## a-InGaZnO (In:Ga:Zn = 2:2:1), O atom (neighbours Zn at 1.94 Å (which has 4 O), Zn at 1.97 Å (5 O), In at 2.04 Å (6 O)), non-defective cell, melt-quench realization 8, spectrum broadened by 1 eV, photon energies calibrated using the experimental ZnO peak
LAK with a full core hole on r²SCAN geometries results
remark: such values missed their lab check; a learned potential made the glass
O K-edge XANES peak energy (peak 5 of 5): 543.3 eV

## a-InGaZnO (In:Ga:Zn = 1:4:1), O atom (neighbours Ga at 1.83 Å (which has 4 O), Ga at 1.88 Å (5 O), In at 2.14 Å (5 O)), non-defective cell, melt-quench realization 2, spectrum broadened by 1 eV, photon energies calibrated using the experimental ZnO peak
r²SCAN with half a core hole results
remark: such values missed their lab check; a learned potential made the glass
O K-edge XANES peak energy (peak 5 of 5): 544.9 eV

## amorphous InGaO_x (In/Ga = 1/5), O atom (neighbours Ga at 1.91 Å (which has 5 O), Ga at 1.93 Å (5 O), Ga at 1.94 Å (5 O)), non-defective cell, melt-quench realization 8, spectrum broadened by 1 eV, photon energies calibrated using the experimental ZnO peak
r²SCAN with half a core hole results
remark: such values missed their lab check; a learned potential made the glass
O K-edge XANES peak energy (peak 5 of 5): 547.3 eV

## amorphous In-Ga-Zn oxide (In:Ga:Zn = 3:2:1), O atom (neighbours Ga at 1.82 Å (which has 4 O), In at 2.13 Å (6 O), In at 2.19 Å (6 O); 3.36 Å from the defect) at an O vacancy (charge +2; the missing O was bonded to 1 In and 2 Ga; nearest metals In at 2.3 Å, Ga at 2.3 Å, Ga at 2.4 Å, In at 2.9 Å and In at 3.4 Å), 1 eV broadening, energy scale calibrated to ZnO's measured peak
r²SCAN with a full core hole results
remark: such values missed their lab check; a learned potential made the glass; includes a lasting rearrangement of the glass
O K-edge XANES peak energy (peak 5 of 5): 544.5 eV

## a-InGaZnO (In:Ga:Zn = 1:1:2), O atom (neighbours Ga at 1.78 Å (which has 4 O), In at 2.05 Å (5 O), Zn at 2.10 Å (5 O)), non-defective cell, melt-quench realization 5, spectrum broadened by 1 eV, photon energies calibrated using the experimental ZnO peak
r²SCAN with a full core hole results
remark: such values missed their lab check; a learned potential made the glass
O K-edge XANES peak energy (peak 5 of 5): 545.4 eV

## amorphous InZnO_x (In/Zn = 1/2), O atom (neighbours Zn at 2.02 Å (which has 4 O), In at 2.12 Å (5 O), Zn at 2.16 Å (5 O), In at 2.19 Å (4 O); 2.85 Å from the defect) at an O vacancy (charge 0; the missing O was bonded to 2 In and 1 Zn; nearest metals Zn at 1.6 Å, In at 1.7 Å, In at 1.8 Å, In at 3.3 Å and Zn at 3.6 Å), convolved with a 1 eV broadening function, energies calibrated on the observed peak of ZnO
r²SCAN with a full core hole results
remark: such values missed their lab check; a learned potential made the glass
O K-edge XANES peak energy (peak 5 of 5): 545.0 eV